DFT results

[HSE06] Zn2MnTe3 [No. 9]: calculated band gap = 2.69 eV
[r²SCAN] Pd2ScO4 [No. 88]: calculated band gap = 0.00 eV
[HSE06] CaAgAsO4 [No. 82]: calculated band gap = 3.50 eV
[HSE06] Li2MnBr5 [No. 8]: calculated band gap = 1.49 eV